dangling O bond (one Ge back-bond) in the near-interface region of GeO2 on Ge(110), 1.8 Å into the amorphous GeO2 from interface 1, total charge 0, reaction: O-H → bare O + H in a nearby bond; RPBE (remark: one path at one site in one model; not checked against measurements); energy barrier from the initial state to the transition state 2.77 eV; activation energy for the reverse reaction, E_a,r 0.78 eV; energy of reaction (final minus initial state) 2.00 eV